Computed values

intermetallic Nb5Ir4Pd in #123, (110) surface plane, 6.0 Å film
functional: GGA-PBEsol
DOS near EF (about ±0.2 eV): 1.007 states/eV per atom

IrZn2Ge in P63/mmc, (0001) surface, 4.1 Å film
functional: r2SCAN+rVV10
DOS near EF (about ±0.2 eV): 0.190 states/eV per atom

intermetallic CoPt2Al4 in #166, (0001) surface plane, 13.5 Å film
functional: LDA (VWN)
remark: doubtful: the average over energy may be far from the value at the Fermi level itself, and can even change the other way
DOS near EF (about ±0.2 eV): 0.163 states/eV per atom

hafnium tungsten titanium oxide Hf2WTiO8 in #44, (010) surface plane, 10.1 Å film
functional: GGA-PBEsol
DOS near EF (about ±0.2 eV): 0.372 states/eV per atom
electron spin polarization in an energy window around EF: 19.87 %
largest local magnetic moment (spin contribution): 0.392 Bohr magnetons

intermetallic ZrAgAl, film, in (001) orientation,, about 11 Å thick (on the ordered crystal's own axes)
functional: r²SCAN
DOS near EF (about ±0.2 eV): 0.626 states/eV per atom

Sc3CAs in Cmcm, (100) surface, 5.3 Å film
functional: r2SCAN+SOC
DOS near EF (about ±0.2 eV): 0.649 states/eV per atom

MgTi2Mo in P4/mmm
functional: GGA-PBEsol
DOS near EF (about ±0.2 eV): 1.062 states/eV per atom
mean Fermi speed: 2.591 10⁵ m/s
isotropic shear modulus μ (Hill approximation): 35.96 GPa
aggregate Young's modulus Y (VRH): 96.07 GPa
second-order elastic constant C11: 205.4 GPa
second-order elastic constant C12: 88.25 GPa

intermetallic Pd8AuIn2 in #71, (010) surface plane, 10.6 Å film
functional: r²SCAN
DOS near EF (about ±0.2 eV): 0.666 states/eV per atom

CN3Zr4 in #164
functional: HISS
DOS near EF (about ±0.2 eV): 0.207 states/eV per atom

intermetallic Ru2Co in #187, (11-20) surface plane, 5.3 Å film
functional: r2SCAN+rVV10
remark: doubtful
DOS near EF (about ±0.2 eV): 1.032 states/eV per atom
electron spin polarization in an energy window around EF: -9.80 %
largest local magnetic moment (spin contribution): 2.152 Bohr magnetons

Ru4Rh3 in P63/m, (0001) surface, 6.4 Å film
functional: r²SCAN
DOS near EF (about ±0.2 eV): 1.601 states/eV per atom

ScAuIn in P63/mmc, (10-10) surface, 4.1 Å film
functional: SOGGA
DOS near EF (about ±0.2 eV): 0.643 states/eV per atom

AsNbP2Ta2 in #38
functional: r²SCAN
DOS near EF (about ±0.2 eV): 0.160 states/eV per atom

barium nickel phosphide BaNi3P2 in #12, (100) surface plane, 6.6 Å film
functional: GGA-PBEsol
DOS near EF (about ±0.2 eV): 0.619 states/eV per atom

manganese iron arsenide MnFeAs in #216
functional: GGA-PBEsol
DOS near EF (about ±0.2 eV): 0.880 states/eV per atom
mean Fermi speed: 1.631 10⁵ m/s
electron spin polarization in an energy window around EF: 99.98 %
isotropic shear modulus μ (Hill approximation): 72.93 GPa
aggregate Young's modulus Y (VRH): 191.5 GPa
second-order elastic constant C11: 259.5 GPa

strontium magnesium palladium silicide SrMgPdSi2 in #119, (100) surface plane, 4.2 Å film
functional: GGA-PBEsol
remark: doubtful
DOS near EF (about ±0.2 eV): 0.529 states/eV per atom

scandium titanium platinum nitride ScTi2PtN in #140
functional: optB88-vdW
DOS near EF (about ±0.2 eV): 0.463 states/eV per atom

praseodymium ruthenium phosphide PrRu2P2 in #139, (100) surface plane, 8.1 Å film
functional: GGA-PBEsol
remark: doubtful
DOS near EF (about ±0.2 eV): 1.754 states/eV per atom

scandium bismuth selenide Sc5Bi4Se in #139, (100) surface plane, 8.3 Å film
functional: optPBE-vdW
DOS near EF (about ±0.2 eV): 0.549 states/eV per atom

RuCo2Cu in I-4m2, (100) surface, 5.3 Å film
functional: HSE
DOS near EF (about ±0.2 eV): 0.276 states/eV per atom
electron spin polarization in an energy window around EF: -0.20 %
largest local magnetic moment (spin contribution): 2.319 Bohr magnetons

Sb4Sc5Se in #71, (010) surface plane, 8.6 Å film
functional: HSE
remark: doubtful
DOS near EF (about ±0.2 eV): 0.266 states/eV per atom

GeIr2Mg4Si in #187, (11-20) surface plane, 4.2 Å film
functional: r2SCAN+SOC
DOS near EF (about ±0.2 eV): 0.576 states/eV per atom

intermetallic MoNi5 in #189
functional: r2SCAN+rVV10
DOS near EF (about ±0.2 eV): 1.097 states/eV per atom

MoReSe4 in Pmmn, sheet, 4 layers
functional: MS-PBEl
DOS near EF (about ±0.2 eV): 0.460 states/eV per atom

intermetallic ZrNi2Al5 in #139, (100) surface plane, 6.0 Å film
functional: GGA-PBEsol
DOS near EF (about ±0.2 eV): 0.438 states/eV per atom

WIr2Ga in P4/mmm, (110) surface, 10.0 Å film
functional: r2SCAN+SOC
remark: doubtful
DOS near EF (about ±0.2 eV): 0.563 states/eV per atom

tantalum tungsten germanide Ta2WGe6 in #21
functional: r2SCAN+SOC
DOS near EF (about ±0.2 eV): 0.266 states/eV per atom

intermetallic Co2NiAl4 in #160, (11-20) surface plane, 4.1 Å film
functional: HSE
DOS near EF (about ±0.2 eV): 0.355 states/eV per atom
largest local magnetic moment (spin contribution): 1.829 Bohr magnetons

NbNiAl2 in I-4m2
functional: r²SCAN
DOS near EF (about ±0.2 eV): 0.825 states/eV per atom
mean Fermi speed: 3.082 10⁵ m/s

SrLa5In4 in P4/mmm, (110) surface, 11.0 Å film
functional: optPBE-vdW
DOS near EF (about ±0.2 eV): 1.244 states/eV per atom

PtHg in P4/mmm, (110) surface, 8.4 Å film
functional: GGA-PBEsol
DOS near EF (about ±0.2 eV): 0.379 states/eV per atom

hafnium cobalt silicide Hf2CoSi2 in #12, (010) surface plane, 3.8 Å film
functional: EV93
DOS near EF (about ±0.2 eV): 0.861 states/eV per atom